Task: estimate the GGA-PBEsol result for greenockite (CdS).
Answer: C33 94.78 GPa, C44 15.05 GPa, Poisson's ratio (Hill) 0.371, speed of sound (longitudinal, polycrystalline) 4.168 km s⁻¹, speed of sound (shear waves, polycrystal) 1.889 km s⁻¹ and Debye temperature from elastic constants 217.8 K
In experiments on it, the C33 is 93.6 GPa, the C44 is 15 GPa (greenockite, 298 K), the Poisson's ratio is 0.38, the longitudinal speed of sound is 4.24 km/s (wurtzite), the transverse speed of sound is 1.8 km/s (300 K) and the Debye temperature is 219 K (wurtzite, 0 K).